| crystal | symmetry | system | method | remark | result | experiment |
|---|---|---|---|---|---|---|
| tetragonal AlN (110) | P4₂/mnm | 13.1 Å thick film | HSE12s | - | EA 2.87 eV | AlN (wurtzite, P63mc): electron affinity 1.9 eV (298 K) |
| triclinic LiCuHPS₄ | P1 | - | WC | doubtful: it includes the strain energy of another functional's geometry | E_f -0.47 eV atom⁻¹ | - |
| orthorhombic Ti₅C₂N₃ | Immm | - | HSE06 hybrid DFT | - | DOS near E_F (about ±0.4 eV) 0.273 states/eV per atom | - |
| hexagonal Mg₂PdGa₃ | P6₃/mmc | - | r2SCAN meta-GGA | - | unit-cell parameter a 5.234 Å; unit-cell parameter c 8.484 Å | - |
| monoclinic HfZrS₃Se | C2/m | 2D sheet, 1-layer | r²SCAN+D3(BJ) | - | VBM depth below vacuum 6.40 eV | - |
| monoclinic Sn₃Ge₃Si | Cm | As substitutional on Sn (site 5 of 6), 1/18 substitution | PET-OMAD-S (machine-learned potential) | - | energy of substitution 0.30 eV | - |
| BaSr2RuSb2O6 | P3m1 | - | r2SCAN meta-GGA | doubtful: the cell and its end members may not have kept one structure | ΔH_mix relative to Ba₃RuSb₂O₆ (P3̄m1) and Sr₃RuSb₂O₆ (P3̄m1) 2.802 meV atom⁻¹ | - |
| La9In3N2 | P-3m1 | S substituting for N, 1 in 4 | DFT-LDA | - | DOS near E_F (about ±0.4 eV) 0.867 states/eV per atom | - |
| rhombohedral Ba₂PrSbO₆ | R3̄ | - | DFT (PBEsol) | - | unit-cell parameter a 6.055 Å; unit-cell parameter c 14.68 Å | - |
| tetragonal TaNb₁₄Rh | P4/mmm | neutral Ta on the Nb site (site 4 of 5), 32-atom supercell | HSE06 hybrid DFT | - | DOS near E_F (about ±0.4 eV) 0.960 states/eV per atom | - |
| TiPt4 | - | (001) film, about 14 Å thick (on the ordered crystal's own axes), with Au for the outermost Pt | DFT (PBEsol) | - | DOS near E_F (about ±0.2 eV) 0.793 states/eV per atom | - |
| MoPt5 | - | (010) film, about 12 Å thick, with Ni for the outermost Pt | r2SCAN meta-GGA | - | work function 4.50 eV | - |
| Co4PtNi | P6/mmm | (11-20) surface, 8.0 Å film | r2SCAN meta-GGA | - | net magnetization 1.51 μB/atom | - |
| rhombohedral Ga₇P₆As | R3 | Sn substitutional on Ga (site 3 of 3), 1/14 substitution | vdW-DF2 | doubtful: it includes the strain energy of another functional's geometry | energy of substitution 2.08 eV | - |
| CaAu6Zn6 | P6/mmm | neutral Au-on-Zn antisite, 39-atom cell | SG4 | - | DOS near E_F (about ±0.4 eV) 0.326 states/eV per atom | - |
| rhombohedral KLaIn₂Cl₆ | R3 | neutral vacancy on the Cl sublattice (site 2 of 2), 30-atom supercell | HSE06 hybrid DFT | - | calculated widest DOS gap near the Fermi level E_F 2.470 eV; calculated E_gap (HOMO-LUMO) 1.032 eV; total spin moment per cell 1 Bohr magnetons; maximum site-projected spin moment 0.146 Bohr magnetons | - |
| orthorhombic InGa₃Al₃Sb₇ | Imm2 | neutral vacancy on the Ga sublattice (site 3 of 3), 28-atom supercell | r2SCAN meta-GGA | - | mean outward displacement of first-shell atoms from the defect site -0.180 Å; largest atomic shift in the host crystal 0.213 Å | - |
| orthorhombic BaAu | Pnma | Cu substitutional on Au, 1/16 substitution | r²SCAN+SOC | - | DOS near E_F (about ±0.4 eV) 0.641 states/eV per atom | - |
| SnZrBr6 | C2/m | Sb substituting for Sn, 1 in 4 | r²SCAN+rVV10 | - | total spin moment per cell 1 Bohr magnetons; maximum site-projected spin moment 0.479 Bohr magnetons | - |
| CaIr2SiGe | P4/nmm | - | MACE-MPA-0 (machine-learned potential) | - | lowest ω_opt(Γ) (< 0 if imaginary) 49.80 cm-1 | - |
| rhombohedral BaPtAl₂ (112̄0) | R3m | 10.9 Å thick film | r²SCAN+rVV10 | doubtful | DOS near E_F (about ±0.2 eV) 0.524 states/eV per atom | - |
| ScBiTe₃ | - | 2D sheet | HSE06 hybrid DFT | doubtful | EA 4.60 eV | - |
| Nb2WMo4 | Fmm2 | (100) surface, 7.9 Å film | r2SCAN meta-GGA | - | average nearest-neighbour interatomic distance 2.560 Å; vertical distance between the film's topmost and bottommost nuclei 6.325 Å; shortest interatomic distance d_min 2.413 Å | - |
| orthorhombic TlCuHfS₃ (110) | Cmcm | 3.5 Å thick film | HSE06 hybrid DFT | - | calculated E_g (direct) 1.221 eV | - |
| tetragonal Mg₃Ag₁₂Al | P4/mmm | neutral interstitial Al, supercell size: 32 atoms, reference: pure elements | HSE06 hybrid DFT | doubtful: it includes the strain energy of another functional's geometry | formation energy E_f 2.57 eV | - |
| ZrTaAlC | P63mc | (10-10) surface, 13.7 Å film | HSE12s | - | DOS near E_F (about ±0.2 eV) 0.467 states/eV per atom | - |
| tetragonal Ti₃Ni₄As₄ | I4̄2m | neutral vacancy on the Ti sublattice (site 2 of 2), supercell size: 33 atoms, reference: pure elements | MACE-MPA-0 (machine-learned potential) | - | formation energy E_f 1.69 eV | - |
| monoclinic Bi₃SbS₃Te₃ | Cm | neutral Cu interstitial defect, 30-atom supercell | r²SCAN+D3(BJ) | - | largest atomic shift in the host crystal 0.164 Å | - |
| orthorhombic K₂PdS₂ (100) | Pbam | 10.2 Å thick film | HSE06 hybrid DFT | - | EA 3.13 eV | - |
| hexagonal Zr₂Ta₃Ir | P6₃/mmc | neutral Ta on the Ir site, 36-atom supercell | rev-vdW-DF2 | doubtful: the average over energy may be far from the value at the Fermi level itself, and can even change the other way | DOS near E_F (about ±0.4 eV) 0.811 states/eV per atom | - |
| cubic Zr | Fm3̄m | neutral interstitial Zr, supercell size: 27 atoms, reference: pure elements | r2SCAN meta-GGA | - | formation energy E_f 3.86 eV | - |
| monoclinic TiSn₃S₂Se₆ | Cm | 2D sheet, 1-layer | r²SCAN+rVV10+SOC | - | VBM depth below vacuum 6.22 eV | - |